DFT results

PBEsol predicts that MnCoPd2Ni2 (P2/m, No. 10) (-0.75% [010] uniaxial strain) has a length of lattice vector a of 4.414 Å, a lattice parameter b of 2.631 Å, a length of lattice vector c of 6.333 Å, a volumetric mass density of 10.04 g/cm³, an avg. NN distance rNN of 2.523 Å and a shortest Ni–neighbor distance in the first coordination shell of 2.499 Å.
PBEsol gives Hf6CN5 (C2/m, No. 12) a length of lattice vector a of 13.92 Å, a lattice parameter b of 3.189 Å, a length of lattice vector c of 6.375 Å, a volumetric mass density of 13.90 g/cm³, an avg. NN distance rNN of 2.237 Å and a β (conventional cell) of 103.3 deg.
r²SCAN predicts that In2Ga2AlSb5 (C2221, No. 20) ((001) plane strained biaxially by +0.5%) has a length of lattice vector a of 6.342 Å, a lattice parameter b of 31.76 Å, a length of lattice vector c of 6.276 Å, a volumetric mass density of 5.280 g/cm³, an avg. NN distance rNN of 2.709 Å and a shortest Al–neighbor distance in the first coordination shell of 2.674 Å.
r²SCAN predicts that Hf3Ta3Si4 (Amm2, No. 38) (+1% [100] uniaxial strain) has a length of lattice vector a of 3.678 Å, a lattice parameter b of 9.568 Å, a length of lattice vector c of 9.515 Å, a volumetric mass density of 11.81 g/cm³, an avg. NN distance rNN of 2.551 Å and a shortest Ta–neighbor distance in the first coordination shell of 2.621 Å.
PBEsol gives LiIr2AgO6 (R3, No. 146) a length of lattice vector a of 5.290 Å, a length of lattice vector c of 13.07 Å, a volumetric mass density of 9.359 g/cm³ and an avg. NN distance rNN of 1.980 Å.
r²SCAN gives SrCaCoMoO6 (I-4) a length of lattice vector a of 5.412 Å, a length of lattice vector c of 8.092 Å, a volumetric mass density of 5.304 g/cm³ and an avg. NN distance rNN of 2.047 Å.
r²SCAN predicts that TaW5Mo4 (P4/mmm) (+3% biaxial strain in the (001) plane) has a length of lattice vector a of 3.269 Å, a length of lattice vector c of 15.58 Å, a volumetric mass density of 14.80 g/cm³, an avg. NN distance rNN of 2.779 Å, a shortest W–neighbor distance in the first coordination shell of 2.770 Å and a largest W–ligand distance in the first coordination shell of 2.819 Å.
r²SCAN predicts that TaIr3Al2 (P4/mmm, No. 123) (external pressure of 5 GPa) has a length of lattice vector a of 2.900 Å, a length of lattice vector c of 9.946 Å, a volumetric mass density of 16.11 g/cm³, an avg. NN distance rNN of 2.600 Å, a shortest Al–neighbor distance in the first coordination shell of 2.559 Å and a largest Al–ligand distance in the first coordination shell of 2.568 Å.
r²SCAN predicts that La4PdPt3Si4 (P1, No. 1) (Cm atomic arrangement) has a length of lattice vector a of 6.047 Å, a lattice parameter b of 6.050 Å, a length of lattice vector c of 7.903 Å, a volumetric mass density of 8.451 g/cm³ and an avg. NN distance rNN of 2.696 Å.
r²SCAN gives ScIn2S4 (Imma) a length of lattice vector a of 7.654 Å, a lattice parameter b of 7.733 Å, a length of lattice vector c of 11.05 Å, a volumetric mass density of 4.089 g/cm³, an avg. NN distance rNN of 2.571 Å and a shortest S–neighbor distance in the first coordination shell of 2.545 Å.
PBEsol predicts that Ge3Si3N8 (R3) (-1.5% biaxial strain in the (0001) plane) has a length of lattice vector a of 9.237 Å, a length of lattice vector c of 5.802 Å, a volumetric mass density of 4.813 g/cm³, an avg. NN distance rNN of 1.753 Å, a shortest N–neighbor distance in the first coordination shell of 1.726 Å and a largest N–ligand distance in the first coordination shell of 1.849 Å.
HSE06 gives Cu2MnSiS3Se (Cm) (at 2.5 GPa) a length of lattice vector a of 7.658 Å, a lattice parameter b of 7.634 Å, a length of lattice vector c of 6.405 Å, a volumetric mass density of 4.232 g/cm³, an avg. NN distance rNN of 2.220 Å and a shortest Se–neighbor distance in the first coordination shell of 2.256 Å.